Relaxed structures from a DFT study of these cases:
- a 2-atom W cluster on α-cristobalite SiO2(101) with 2.4 OSiMe3 and 2.4 OH per nm²
- a single W adatom on α-cristobalite SiO2(101) with 2.4 OSiMe3 and 2.4 OH per nm²
- a 3-atom W cluster on α-cristobalite SiO2(101) with 2.4 OSiMe3 and 2.4 OH per nm²
- a 4-atom W cluster on α-cristobalite SiO2(101) with 2.4 OSiMe3 and 2.4 OH per nm²
- a 5-atom W cluster on α-cristobalite SiO2(101) with 2.4 OSiMe3 and 2.4 OH per nm²
- a 6-atom W cluster on α-cristobalite SiO2(101) with 2.4 OSiMe3 and 2.4 OH per nm²

They can include metastable forms and reference structures, such as a clean host or a free molecule. Learned potentials proposed many of the starting structures, and made any amorphous part.

A slab (C12H48O64Si36W2), relaxed in r2SCAN+rVV10 with the first 40 atoms held:
162
Lattice="12.8567 0 0 -2.0524 12.6918 0 0 0 30.6" pbc="T T F"
H 7.08 2.814 2
H 3.353 5.987 2
H -0.375 9.16 2
H 8.755 12.333 2
H 1.73 0.184 2.474
H 10.859 3.357 2.474
H 7.132 6.53 2.474
H 3.405 9.703 2.474
O 5.86 1.102 3.332
O 2.133 4.275 3.332
O 11.262 7.448 3.332
O 7.535 10.621 3.332
Si 6.589 2.542 3.355
Si 2.862 5.715 3.355
Si -0.866 8.888 3.355
Si 8.264 12.061 3.355
Si 2.254 0.294 3.843
O 9.266 0.518 3.774
Si 11.383 3.467 3.843
O 5.539 3.691 3.774
Si 7.656 6.64 3.843
O 1.812 6.864 3.774
Si 3.929 9.813 3.843
O 10.942 10.037 3.774
O 0 2.816 3.898
O 9.129 5.989 3.898
O 5.402 9.162 3.898
O 1.675 12.335 3.898
Si 5.232 0.017 4.345
O 2.383 1.84 4.29
Si 1.505 3.19 4.345
O 11.512 5.013 4.29
Si 10.634 6.363 4.345
O 7.785 8.186 4.29
Si 6.907 9.536 4.345
O 4.058 11.358 4.29
O 7.806 2.577 4.414
O 4.078 5.75 4.414
O 0.351 8.923 4.414
O 9.48 12.096 4.414
Si 9.101 1.719 4.837
Si 5.372 4.891 4.847
Si 1.652 8.071 4.829
O 10.405 2.675 4.87
O 6.683 5.838 4.867
O 2.957 9.02 4.863
Si 10.779 11.236 4.854
O -0.775 12.194 4.865
O 5.303 0.68 5.818
O 10.692 6.94 5.847
O 6.958 10.152 5.846
O 1.486 3.8 5.86
O 8.874 1.096 6.303
O 5.132 4.309 6.334
O 1.466 7.467 6.305
O 10.605 10.638 6.344
O 2.159 11.423 7.122
Si 4.881 0.192 7.298
O 6.07 8.165 7.287
O 0.467 1.956 7.402
Si 1.147 3.417 7.402
O 9.705 5.068 7.439
Si 10.33 6.562 7.37
Si 6.607 9.687 7.355
O 11.109 0.582 7.622
O 7.379 3.786 7.569
O 3.761 6.983 7.567
Si 9.592 1.1 7.743
Si 2.264 7.557 7.702
O -0.048 10.129 7.742
Si 5.857 4.3 7.774
Si -1.558 10.696 7.809
O 3.782 1.195 7.916
O 9.216 7.601 7.878
O 5.44 10.62 7.979
O 0.12 4.461 8.106
Si 1.469 10.439 8.208
O 6.168 0.173 8.268
Si 12.535 0.891 8.332
O 2.494 3.445 8.29
Si 8.822 3.999 8.252
O 11.656 6.693 8.279
Si 5.2 7.218 8.267
O 2.326 9.072 8.255
O 7.889 9.8 8.328
O 9.599 2.604 8.353
O 5.942 5.787 8.423
O -1.51 12.213 8.372
O 8.765 0.139 8.725
O 1.452 6.643 8.734
O 5.061 3.333 8.787
O 10.456 9.765 8.821
Si 3.67 2.499 8.869
Si 0.046 5.874 8.895
Si 9.106 8.876 8.87
Si 5.34 11.984 8.852
O 1.575 11.073 9.693
O 8.536 4.492 9.812
O 5.084 7.834 9.762
O 12.366 1.379 9.858
H 8.007 5.295 9.908
H 4.814 8.752 9.868
H 1.021 11.825 9.921
H 11.861 2.182 10.087
O 8.853 8.297 10.338
O 3.371 2.038 10.368
H 11.016 3.657 10.434
O 5.132 11.634 10.404
H 7.514 2.032 10.532
O -0.106 5.822 10.51
H 1.569 8.58 10.853
H 5.835 1.719 10.968
H 2.658 4.824 10.99
H 0.806 3.32 11.125
H -0.645 12.388 11.122
H 3.269 6.472 11.156
C 6.864 1.641 11.321
H 9.802 0.202 11.401
H -0.055 8.675 11.535
W 9.88 4.099 11.64
C 2.626 5.718 11.615
H 6.572 9.774 11.633
H 9.591 10.988 11.55
C 0.94 8.243 11.678
Si 2.622 1.75 11.826
W 10.846 6.08 11.843
Si 0.888 6.382 11.808
Si 5.326 12.595 11.762
C 0.049 12.655 11.925
C 1.12 2.824 12.043
Si 8.77 8.671 11.971
H 10.902 9.92 12.043
H 0.875 11.942 11.951
H 6.969 2.299 12.19
H 6.385 8.103 12.163
C 9.853 10.17 12.226
C 6.97 9.014 12.31
C 7.116 12.657 12.261
H 0.267 2.238 12.392
H 3.05 5.458 12.588
H 1.349 8.673 12.598
H 7.472 11.723 12.694
H 3.214 11.768 12.736
H 1.317 3.594 12.788
C 9.386 7.209 12.927
H -0.511 12.526 12.856
H 9.323 0.758 12.999
H 4.262 3.139 13.043
C -0.281 5.854 13.125
C 4.254 11.816 13.064
H 4.694 1.432 13.177
C 3.858 2.131 13.164
H 10.367 3.382 13.152
H 9.778 10.547 13.248
H 8.532 6.656 13.333
H 6.818 9.352 13.338
H 4.588 10.794 13.258
H -0.145 4.869 13.562
H 9.94 7.609 13.791
H -0.381 6.595 13.928
H 4.291 12.365 14.008
H 3.368 2.085 14.141

A slab (C12H48O64Si36W2), relaxed in r2SCAN+rVV10 with the first 40 atoms held:
162
Lattice="12.8567 0 0 -2.0524 12.6918 0 0 0 30.6" pbc="T T F"
H 7.08 2.814 2
H 3.353 5.987 2
H -0.375 9.16 2
H 8.755 12.333 2
H 1.73 0.184 2.474
H 10.859 3.357 2.474
H 7.132 6.53 2.474
H 3.405 9.703 2.474
O 5.86 1.102 3.332
O 2.133 4.275 3.332
O 11.262 7.448 3.332
O 7.535 10.621 3.332
Si 6.589 2.542 3.355
Si 2.862 5.715 3.355
Si -0.866 8.888 3.355
Si 8.264 12.061 3.355
Si 2.254 0.294 3.843
O 9.266 0.518 3.774
Si 11.383 3.467 3.843
O 5.539 3.691 3.774
Si 7.656 6.64 3.843
O 1.812 6.864 3.774
Si 3.929 9.813 3.843
O 10.942 10.037 3.774
O 0 2.816 3.898
O 9.129 5.989 3.898
O 5.402 9.162 3.898
O 1.675 12.335 3.898
Si 5.232 0.017 4.345
O 2.383 1.84 4.29
Si 1.505 3.19 4.345
O 11.512 5.013 4.29
Si 10.634 6.363 4.345
O 7.785 8.186 4.29
Si 6.907 9.536 4.345
O 4.058 11.358 4.29
O 7.806 2.577 4.414
O 4.078 5.75 4.414
O 0.351 8.923 4.414
O 9.48 12.096 4.414
Si 9.106 1.721 4.828
Si 5.365 4.893 4.845
Si 1.653 8.069 4.822
O 10.406 2.676 4.865
O 6.679 5.836 4.866
O 2.949 9.029 4.861
Si 10.775 11.239 4.864
O -0.776 12.192 4.862
O 1.495 3.799 5.845
O 5.292 0.611 5.856
O 10.739 6.89 5.878
O 6.995 10.132 5.853
O 8.903 1.075 6.284
O 5.036 4.344 6.322
O 1.457 7.431 6.277
O 10.56 10.73 6.386
O 5.528 8.59 7.328
O 1.683 11.808 7.328
Si 5.056 0.05 7.352
Si 1.378 3.258 7.356
Si 10.544 6.4 7.413
Si 6.8 9.591 7.368
O 0.092 2.269 7.472
O 9.209 5.492 7.463
O 2.7 2.423 7.741
O 7.133 3.853 7.71
Si 2.029 7.747 7.746
Si 9.385 1.398 7.782
Si 5.674 4.527 7.794
O 3.478 7.076 7.946
O 8.072 8.762 7.906
Si 11.062 10.919 7.92
O 4.248 11.85 7.879
O 9.553 2.97 8.04
O 11.781 5.548 8.029
O 2.143 9.328 8.013
O 10.832 0.728 8.059
O -0.326 10.27 8.069
O 5.846 6.077 8.219
Si 8.589 4.247 8.29
Si 5 7.449 8.341
O 10.419 7.706 8.341
Si 1.222 10.615 8.326
O -1.68 12.485 8.348
Si 12.336 1.13 8.429
O 4.912 1.252 8.415
O 1.247 4.477 8.399
O 6.582 10.841 8.373
O 8.287 0.736 8.757
O 0.965 7.1 8.754
Si 3.872 2.407 8.853
O 4.697 3.804 8.867
Si 0.264 5.653 8.934
Si 9.321 8.728 8.935
O 10.023 10.2 8.929
Si 5.529 11.968 8.852
O 8.418 4.586 9.845
O 5.154 8.098 9.821
O 1.387 11.044 9.881
O 12.29 1.73 9.988
H 2.276 11.069 10.245
H 0.264 2.111 10.308
O 3.21 2.119 10.284
O 8.88 8.278 10.403
O 5.115 11.803 10.405
O 0.092 5.519 10.526
H 5.147 7.502 10.575
H 2.896 7.348 10.704
H 8.291 12.074 10.744
H 9.543 0.977 10.824
H 3.069 5.591 10.79
H 0.081 8.553 10.855
H 6.824 6.219 11.253
H 10.922 6.253 11.308
C 2.705 6.473 11.326
C 9.738 0.03 11.382
W 9.283 4.166 11.513
W 10.834 2.523 11.649
Si 0.878 6.37 11.735
H 2.895 12.662 11.701
C 0.197 8.102 11.843
Si 5.955 12.106 11.81
Si 3.322 1.85 11.916
Si 8.86 7.482 11.865
H 12.059 3.631 11.984
C 10.095 6.086 12.007
H 1.239 12.098 11.986
H 6.882 1.589 12.146
H 5.277 3.362 12.11
C 7.122 6.821 12.117
H 6.435 9.731 12.128
H 1.059 0.94 12.212
H 3.291 6.579 12.244
C 4.028 0.164 12.254
H 10.272 0.208 12.329
H 0.996 2.711 12.332
H 6.389 7.615 12.278
H -0.771 8.12 12.344
H 0.881 8.736 12.415
C 1.587 1.826 12.583
H 3.801 4.168 12.632
C 4.341 3.219 12.658
C 5.954 10.501 12.733
C 7.253 0.794 12.798
H 4.921 10.188 12.908
H 10.534 6.139 13.01
H 7.093 6.172 12.998
H 10.256 9.167 13.025
H 10.027 3.251 13.069
C 9.237 8.793 13.144
H 8.56 9.644 13.056
H 4.245 0.062 13.32
H 6.436 0.468 13.44
H 8.027 1.244 13.425
H 1.287 4.601 13.434
C 0.679 5.505 13.368
H -0.354 5.221 13.568
H 1.596 1.754 13.675
H 4.596 3.006 13.699
H 6.459 10.558 13.698
H 1.015 6.184 14.158
H 9.146 8.39 14.156

A slab (C12H48O64Si36W2), relaxed in PBEsol with the first 40 atoms held:
162
Lattice="12.8567 0 0 -2.0524 12.6918 0 0 0 30.6" pbc="T T F"
H 7.08 2.814 2
H 3.353 5.987 2
H -0.375 9.16 2
H 8.755 12.333 2
H 1.73 0.184 2.474
H 10.859 3.357 2.474
H 7.132 6.53 2.474
H 3.405 9.703 2.474
O 5.86 1.102 3.332
O 2.133 4.275 3.332
O 11.262 7.448 3.332
O 7.535 10.621 3.332
Si 6.589 2.542 3.355
Si 2.862 5.715 3.355
Si -0.866 8.888 3.355
Si 8.264 12.061 3.355
Si 2.254 0.294 3.843
O 9.266 0.518 3.774
Si 11.383 3.467 3.843
O 5.539 3.691 3.774
Si 7.656 6.64 3.843
O 1.812 6.864 3.774
Si 3.929 9.813 3.843
O 10.942 10.037 3.774
O 0 2.816 3.898
O 9.129 5.989 3.898
O 5.402 9.162 3.898
O 1.675 12.335 3.898
Si 5.232 0.017 4.345
O 2.383 1.84 4.29
Si 1.505 3.19 4.345
O 11.512 5.013 4.29
Si 10.634 6.363 4.345
O 7.785 8.186 4.29
Si 6.907 9.536 4.345
O 4.058 11.358 4.29
O 7.806 2.577 4.414
O 4.078 5.75 4.414
O 0.351 8.923 4.414
O 9.48 12.096 4.414
Si 9.104 1.724 4.84
O 10.417 2.671 4.885
Si 5.377 4.889 4.855
O 6.687 5.845 4.883
Si 1.653 8.064 4.857
O 2.961 9.021 4.881
Si 10.782 11.234 4.867
O -0.769 12.194 4.881
O 5.264 0.638 5.848
O 1.555 3.817 5.846
O 10.698 6.994 5.842
O 6.917 10.129 5.877
O 8.847 1.139 6.325
O 5.163 4.262 6.334
O 1.461 7.453 6.344
O 10.593 10.652 6.37
O 9.498 5.118 7.2
O 0.482 1.917 7.293
Si 10.207 6.573 7.327
O 2.106 11.47 7.326
Si 4.806 0.259 7.359
Si 1.116 3.407 7.351
O 5.755 8.303 7.352
Si 6.476 9.746 7.398
O 11.083 0.594 7.61
Si 9.61 1.233 7.745
O 7.337 3.689 7.769
Si 5.848 4.341 7.801
O 3.603 6.88 7.846
Si 2.12 7.532 7.826
O 3.734 1.34 7.905
O -0.018 4.434 7.897
O 9.11 7.636 7.862
O -0.108 10.146 7.86
Si -1.617 10.716 7.866
O 5.427 10.835 8.013
O 6.099 0.342 8.348
Si 12.523 0.93 8.29
O 9.737 2.749 8.312
Si 8.828 4.093 8.266
O 6.012 5.875 8.295
O 2.356 3.502 8.384
O 11.438 6.583 8.378
Si 5.098 7.224 8.385
O 2.224 9.056 8.359
O 7.734 9.774 8.428
Si 1.397 10.459 8.395
O -1.59 12.229 8.453
O 8.738 0.375 8.805
O 1.185 6.666 8.826
Si 3.601 2.603 8.92
O 4.949 3.51 8.857
Si -0.133 5.726 8.877
Si 9.007 8.88 8.897
O 10.341 9.794 8.854
Si 5.322 12.2 8.866
O 12.333 1.573 9.775
H 12.121 2.521 9.828
O 8.85 4.701 9.78
H 8.263 5.459 9.948
O 5.189 7.693 9.923
O 1.371 11.107 9.875
O 3.366 2.133 10.43
H 7.431 2.433 10.377
O -0.322 5.221 10.404
H 4.491 8.254 10.434
O 8.825 8.316 10.402
H 2.078 10.81 10.549
O 5.163 11.954 10.498
H 0.081 8.261 10.836
H 11.187 8.007 11.031
H 6.321 9.446 10.98
H 9.972 0.967 11.11
H 5.856 1.985 11.07
C 6.936 2.03 11.273
H 6.617 6.264 11.252
C -0.691 7.848 11.51
Si 7.638 0.382 11.727
H 0.808 3.321 11.698
H 0.504 1.58 11.863
Si -0.327 6.055 11.86
Si 8.108 8.128 11.882
W 4.429 10.267 11.936
C 9.477 0.496 11.973
Si 2.925 2.04 12.029
H 8.118 5.631 12.041
H 2.148 6.248 11.98
C 7.365 6.434 12.045
W 2.763 9.06 11.993
C 6.755 9.42 12.008
H 7.111 2.752 12.087
H 7.915 12.218 12.146
H 0.519 12.297 12.071
C 1.114 2.414 12.24
H 7.186 10.39 12.291
H 10.269 5.19 12.394
H -0.66 8.446 12.435
H 2.21 12.648 12.411
H 3.892 4.283 12.543
C 3.235 0.303 12.607
C 1.348 5.937 12.678
H 6.015 9.047 12.778
H 9.672 1.126 12.857
C 11.245 5.197 12.904
H 5.011 2.99 13.028
C 3.95 3.278 12.99
H 1.584 4.926 13.039
H 6.826 6.372 13.005
H 11.547 4.149 13.066
H 9.83 9.437 13.107
C 9.322 8.47 13.25
H 0.89 2.557 13.312
H 10.09 7.688 13.33
C 4.804 12.405 13.321
H 3.962 11.622 13.363
H 1.383 6.621 13.545
H 3.041 0.208 13.689
H 6.309 0.563 13.77
H 11.126 5.669 13.893
H 3.582 3.35 14.027
H 5.575 12.097 14.044
H 8.775 8.508 14.207

A slab (C12H48O64Si36W2), relaxed in rev-vdW-DF2 with the first 40 atoms held:
162
Lattice="12.8567 0 0 -2.0524 12.6918 0 0 0 30.6" pbc="T T F"
H 7.08 2.814 2
H 3.353 5.987 2
H -0.375 9.16 2
H 8.755 12.333 2
H 1.73 0.184 2.474
H 10.859 3.357 2.474
H 7.132 6.53 2.474
H 3.405 9.703 2.474
O 5.86 1.102 3.332
O 2.133 4.275 3.332
O 11.262 7.448 3.332
O 7.535 10.621 3.332
Si 6.589 2.542 3.355
Si 2.862 5.715 3.355
Si -0.866 8.888 3.355
Si 8.264 12.061 3.355
Si 2.254 0.294 3.843
O 9.266 0.518 3.774
Si 11.383 3.467 3.843
O 5.539 3.691 3.774
Si 7.656 6.64 3.843
O 1.812 6.864 3.774
Si 3.929 9.813 3.843
O 10.942 10.037 3.774
O 0 2.816 3.898
O 9.129 5.989 3.898
O 5.402 9.162 3.898
O 1.675 12.335 3.898
Si 5.232 0.017 4.345
O 2.383 1.84 4.29
Si 1.505 3.19 4.345
O 11.512 5.013 4.29
Si 10.634 6.363 4.345
O 7.785 8.186 4.29
Si 6.907 9.536 4.345
O 4.058 11.358 4.29
O 7.806 2.577 4.414
O 4.078 5.75 4.414
O 0.351 8.923 4.414
O 9.48 12.096 4.414
Si 9.104 1.723 4.846
O 10.42 2.671 4.894
Si 5.374 4.887 4.862
O 6.688 5.844 4.892
Si 1.65 8.061 4.864
O 2.963 9.017 4.892
Si 10.779 11.23 4.876
O -0.767 12.191 4.892
O 1.569 3.825 5.845
O 10.709 7.003 5.843
O 5.278 0.634 5.85
O 6.905 10.145 5.877
O 8.851 1.13 6.331
O 5.146 4.254 6.339
O 1.431 7.439 6.347
O 10.566 10.636 6.376
O 9.467 5.12 7.167
Si 4.761 0.255 7.344
O 0.454 1.914 7.256
Si 1.089 3.409 7.338
Si 10.181 6.577 7.315
O 5.711 8.303 7.317
O 2.043 11.468 7.295
Si 6.429 9.755 7.389
O 11.066 0.578 7.675
Si 9.591 1.226 7.767
O 3.68 1.362 7.825
O 7.316 3.672 7.78
Si 5.827 4.333 7.812
O -0.058 4.446 7.846
O 3.567 6.85 7.843
Si 2.085 7.516 7.834
O 9.072 7.648 7.825
O -0.146 10.086 7.863
Si -1.647 10.693 7.879
O 5.364 10.835 8.009
Si 12.536 0.927 8.296
O 9.722 2.752 8.327
Si 8.812 4.099 8.253
O 5.997 5.878 8.296
O 6.02 0.333 8.383
O 2.303 3.503 8.411
O 11.385 6.57 8.405
Si 5.066 7.221 8.36
O 2.214 9.049 8.355
O 7.674 9.773 8.442
Si 1.361 10.444 8.379
O -1.576 12.219 8.44
O 8.675 0.38 8.8
O 1.142 6.66 8.841
Si 3.565 2.586 8.894
O 4.91 3.509 8.863
Si -0.172 5.703 8.875
Si 8.95 8.869 8.893
O 10.283 9.797 8.876
Si 5.261 12.197 8.88
O 12.419 1.599 9.779
H 12.167 2.537 9.836
O 8.836 4.753 9.754
O 1.333 11.128 9.847
H 8.318 5.568 9.874
O 5.149 7.735 9.891
O 3.351 2.019 10.381
H 7.436 2.519 10.411
O -0.345 5.131 10.384
H 4.428 8.249 10.381
O 8.743 8.241 10.375
O 5.141 11.966 10.521
H 1.963 10.792 10.561
H 11.026 7.913 10.924
H -0.065 8.083 10.864
H 6.292 9.605 10.967
H 9.987 1.366 11.08
H 5.901 1.956 11.099
H 6.486 6.25 11.228
C 6.976 2.057 11.295
H 8.081 12.319 11.358
C -0.906 7.715 11.478
H 3.409 4.833 11.603
Si 7.764 0.419 11.676
C 9.63 0.54 11.711
H 0.669 3.076 11.734
H 9.939 4.932 11.935
Si -0.63 5.904 11.854
Si 8.004 8.118 11.862
H 0.829 1.333 12.02
Si 3.058 2.389 11.981
C 6.736 9.498 11.975
W 4.241 10.246 11.957
H 7.117 2.756 12.136
H 4.903 4.041 12.139
C 7.178 6.457 12.057
W 2.622 8.984 12.104
H 7.899 5.634 12.158
C 1.221 2.32 12.306
C 3.814 4.077 12.295
H 7.211 10.438 12.287
H -0.915 8.318 12.397
H 1.756 6.192 12.533
H 3.791 0.086 12.56
C 10.802 4.961 12.615
H 9.97 0.736 12.741
H 5.987 9.162 12.745
H 11.125 3.92 12.783
C 3.873 1.077 13.036
C 0.842 5.796 13.003
H 6.57 6.478 12.977
H 9.779 9.351 13.113
H 4.935 1.292 13.207
H 3.627 4.429 13.321
C 9.205 8.424 13.262
C 5.133 12.429 13.345
H 1.023 2.474 13.379
H 1.047 4.779 13.356
H 9.913 7.599 13.408
H 4.115 11.952 13.385
H 10.489 5.371 13.587
H 5.868 11.759 13.815
H 0.631 6.424 13.885
H 7.069 0.596 14.031
H 3.383 1.017 14.021
H 8.621 8.532 14.191

A slab (C12H48O64Si36W2), relaxed in PBEsol with the first 40 atoms held:
162
Lattice="12.8567 0 0 -2.0524 12.6918 0 0 0 30.6" pbc="T T F"
H 7.08 2.814 2
H 3.353 5.987 2
H -0.375 9.16 2
H 8.755 12.333 2
H 1.73 0.184 2.474
H 10.859 3.357 2.474
H 7.132 6.53 2.474
H 3.405 9.703 2.474
O 5.86 1.102 3.332
O 2.133 4.275 3.332
O 11.262 7.448 3.332
O 7.535 10.621 3.332
Si 6.589 2.542 3.355
Si 2.862 5.715 3.355
Si -0.866 8.888 3.355
Si 8.264 12.061 3.355
Si 2.254 0.294 3.843
O 9.266 0.518 3.774
Si 11.383 3.467 3.843
O 5.539 3.691 3.774
Si 7.656 6.64 3.843
O 1.812 6.864 3.774
Si 3.929 9.813 3.843
O 10.942 10.037 3.774
O 0 2.816 3.898
O 9.129 5.989 3.898
O 5.402 9.162 3.898
O 1.675 12.335 3.898
Si 5.232 0.017 4.345
O 2.383 1.84 4.29
Si 1.505 3.19 4.345
O 11.512 5.013 4.29
Si 10.634 6.363 4.345
O 7.785 8.186 4.29
Si 6.907 9.536 4.345
O 4.058 11.358 4.29
O 7.806 2.577 4.414
O 4.078 5.75 4.414
O 0.351 8.923 4.414
O 9.48 12.096 4.414
Si 9.107 1.724 4.845
Si 1.649 8.06 4.849
O 10.419 2.671 4.883
Si 5.378 4.892 4.862
O 6.688 5.847 4.88
O 2.955 9.022 4.885
Si 10.778 11.235 4.865
O -0.765 12.185 4.883
O 1.573 3.816 5.845
O 10.698 7.009 5.836
O 5.277 0.586 5.869
O 6.921 10.144 5.867
O 8.878 1.15 6.34
O 1.42 7.407 6.31
O 5.176 4.315 6.362
O 10.545 10.664 6.366
O 9.482 5.144 7.183
O 0.498 1.908 7.269
Si 1.111 3.407 7.343
Si 10.201 6.593 7.321
O 5.699 8.359 7.334
Si 4.81 0.293 7.393
Si 6.461 9.781 7.386
O 2.037 11.536 7.468
O 11.089 0.639 7.705
Si 9.609 1.271 7.78
O 3.762 1.429 7.849
O 7.318 3.773 7.834
Si 5.833 4.428 7.846
O 3.581 6.876 7.782
Si 2.087 7.487 7.783
O -0.178 10.099 7.803
O -0.045 4.424 7.86
O 9.11 7.661 7.856
Si -1.677 10.718 7.862
O 5.428 10.901 7.972
Si 12.562 0.953 8.32
O 9.71 2.791 8.331
Si 8.828 4.152 8.291
O 2.177 9.035 8.258
O 6.083 0.367 8.41
O 2.326 3.519 8.409
O 5.971 5.961 8.363
O 11.432 6.582 8.371
Si 5.036 7.298 8.379
O 7.707 9.785 8.421
Si 1.31 10.394 8.352
O -1.575 12.229 8.44
O 8.718 0.417 8.826
O 1.176 6.632 8.805
Si 3.605 2.647 8.913
O 4.918 3.6 8.889
Si -0.152 5.7 8.862
Si 8.966 8.885 8.917
O 10.291 9.823 8.875
Si 5.326 12.217 8.903
O 12.493 1.613 9.805
O 8.914 4.783 9.789
H 12.301 2.565 9.877
O 5.005 7.836 9.901
O 1.248 10.901 9.927
H 8.392 5.585 9.969
H 4.432 8.612 10.208
O 3.404 2.065 10.392
O -0.322 5.167 10.379
O 8.761 8.302 10.401
H 7.775 2.415 10.518
O 5.216 11.926 10.547
H -0.033 8.167 10.683
H 1.277 10.179 10.701
W 3.281 10.91 10.831
H 11.073 7.934 10.967
H 8.127 12.023 10.99
H 10.268 1.09 11.147
H 6.474 6.354 11.206
H 6.239 1.952 11.29
C 7.332 1.968 11.42
C -0.785 7.802 11.405
H 6.129 9.643 11.507
C 9.856 0.181 11.609
H 0.888 3.31 11.725
Si 8 0.267 11.764
H 3.796 4.811 11.795
Si -0.355 6.041 11.821
H 2.072 6.483 11.893
Si 8.083 8.113 11.919
Si 3.181 2.397 12.012
H 7.931 5.603 11.96
C 7.234 6.455 11.998
H 0.858 1.573 12.096
H 5.196 3.811 12.239
C 1.354 2.525 12.34
H 7.565 2.639 12.265
H -0.7 8.445 12.295
W 3.054 9.466 12.295
C 6.902 9.489 12.278
C 4.118 3.96 12.414
H 10.299 5.062 12.423
H 7.456 10.428 12.438
H 1.578 12.684 12.541
H 10.316 0.067 12.604
C 1.333 6.084 12.61
C 11.295 5.108 12.893
C 3.883 0.974 12.984
H 4.979 1.042 13.047
H 11.657 4.073 13.014
H 1.687 5.111 12.977
H 6.699 6.384 12.96
H 10.108 7.373 13.223
C 9.399 8.212 13.239
H 9.97 9.152 13.168
H 6.366 9.254 13.215
H 1.165 2.757 13.401
C 5.411 12.391 13.449
H 3.985 4.245 13.47
H 1.3 6.785 13.463
H 4.319 12.367 13.57
H 5.793 11.389 13.687
H 11.195 5.547 13.898
H 3.493 0.983 14.016
H 7.888 0.418 14.174
H 8.889 8.204 14.217

A slab (C12H48O64Si36W2), relaxed in rev-vdW-DF2 with the first 40 atoms held:
162
Lattice="12.8567 0 0 -2.0524 12.6918 0 0 0 30.6" pbc="T T F"
H 7.08 2.814 2
H 3.353 5.987 2
H -0.375 9.16 2
H 8.755 12.333 2
H 1.73 0.184 2.474
H 10.859 3.357 2.474
H 7.132 6.53 2.474
H 3.405 9.703 2.474
O 5.86 1.102 3.332
O 2.133 4.275 3.332
O 11.262 7.448 3.332
O 7.535 10.621 3.332
Si 6.589 2.542 3.355
Si 2.862 5.715 3.355
Si -0.866 8.888 3.355
Si 8.264 12.061 3.355
Si 2.254 0.294 3.843
O 9.266 0.518 3.774
Si 11.383 3.467 3.843
O 5.539 3.691 3.774
Si 7.656 6.64 3.843
O 1.812 6.864 3.774
Si 3.929 9.813 3.843
O 10.942 10.037 3.774
O 0 2.816 3.898
O 9.129 5.989 3.898
O 5.402 9.162 3.898
O 1.675 12.335 3.898
Si 5.232 0.017 4.345
O 2.383 1.84 4.29
Si 1.505 3.19 4.345
O 11.512 5.013 4.29
Si 10.634 6.363 4.345
O 7.785 8.186 4.29
Si 6.907 9.536 4.345
O 4.058 11.358 4.29
O 7.806 2.577 4.414
O 4.078 5.75 4.414
O 0.351 8.923 4.414
O 9.48 12.096 4.414
Si 9.106 1.723 4.851
O 10.421 2.671 4.892
Si 5.377 4.889 4.87
O 6.689 5.846 4.89
Si 1.647 8.057 4.856
O 2.956 9.022 4.895
Si 10.775 11.232 4.868
O -0.763 12.183 4.894
O 1.566 3.827 5.847
O 10.727 7.014 5.832
O 5.275 0.607 5.864
O 6.909 10.149 5.874
O 8.873 1.14 6.343
O 1.407 7.396 6.316
O 5.173 4.293 6.365
O 10.521 10.638 6.361
O 9.477 5.145 7.172
O 0.467 1.918 7.26
Si 1.086 3.421 7.345
Si 10.192 6.601 7.305
O 5.681 8.351 7.336
Si 4.78 0.303 7.378
Si 6.432 9.785 7.394
O 2.015 11.529 7.421
O 11.077 0.604 7.725
Si 9.598 1.256 7.789
O 3.706 1.422 7.827
O 7.323 3.746 7.842
O 3.571 6.845 7.79
Si 2.08 7.473 7.791
O 9.087 7.688 7.778
O -0.199 10.043 7.796
O -0.073 4.445 7.856
Si 5.833 4.401 7.853
Si -1.694 10.693 7.855
O 5.387 10.896 7.991
O 2.189 9.034 8.248
Si 12.563 0.934 8.313
O 9.722 2.784 8.336
Si 8.835 4.148 8.29
Si 1.3 10.381 8.298
O 6.038 0.374 8.412
O 2.298 3.529 8.422
O 5.976 5.942 8.359
O 11.399 6.603 8.391
Si 5.031 7.275 8.382
O 7.676 9.783 8.445
O -1.55 12.213 8.411
O 8.681 0.416 8.822
O 1.152 6.647 8.824
Si 3.573 2.634 8.911
O 4.905 3.569 8.888
Si -0.18 5.713 8.877
Si 8.943 8.864 8.895
O 10.268 9.819 8.887
Si 5.28 12.223 8.919
O 12.523 1.574 9.81
O 8.922 4.805 9.784
H 12.239 2.498 9.917
H 8.527 5.685 9.919
O 5.001 7.811 9.908
O 1.228 10.935 9.878
H 4.411 8.555 10.242
O 8.768 8.167 10.341
O 3.372 2.029 10.388
H 7.579 2.474 10.399
O -0.353 5.183 10.396
H 0.727 10.39 10.525
O 5.16 11.976 10.566
H 0.061 8.147 10.775
H 11.131 8.031 10.866
W 3.217 10.85 10.945
H 8.13 12.38 10.904
H 6.424 9.839 10.956
H 10.094 1.436 11.171
H 6.06 1.966 11.161
C 7.145 2.05 11.315
H 6.395 6.404 11.317
H 3.514 4.939 11.424
C -0.791 7.837 11.406
C 9.779 0.461 11.573
Si 7.911 0.399 11.734
H 0.769 3.214 11.714
Si -0.508 6.039 11.848
H 5.023 4.138 11.906
Si 8.038 8.198 11.864
C 6.927 9.676 11.915
Si 3.152 2.524 11.977
H 0.914 1.495 12.135
H 7.325 2.775 12.126
C 3.948 4.213 12.13
H 7.832 5.714 12.141
C 7.145 6.573 12.101
H 10.043 5.151 12.185
H 7.52 10.569 12.157
C 1.319 2.497 12.338
H 1.907 6.418 12.268
H -0.761 8.463 12.309
W 3.071 9.498 12.512
H 10.251 0.335 12.56
H 3.88 0.256 12.738
H 6.129 9.57 12.668
C 10.984 5.134 12.753
H 11.286 4.08 12.86
C 1.065 6.011 12.852
C 3.987 1.292 13.107
H 3.842 4.628 13.144
H 6.608 6.604 13.064
H 9.898 9.347 13.065
H 5.059 1.499 13.225
H 1.343 5.022 13.231
C 9.311 8.428 13.216
H 10.003 7.586 13.329
H 1.128 2.737 13.396
C 5.41 12.558 13.462
H 4.334 12.415 13.613
H 0.924 6.681 13.717
H 10.805 5.532 13.763
H 5.919 11.63 13.751
H 7.811 0.671 14.135
H 3.531 1.334 14.109
H 8.762 8.539 14.165
